Simulation summary

crystal & symmetry & system & functional & electron effective mass m* [m₀] \\
\hline
NaLiTe & #62 & - & DFT-LDA & 0.19 \\
PbZrO$_3$ & #38 & +2% strain along [010], no Poisson relaxation & DFT (r2SCAN) & 0.36 \\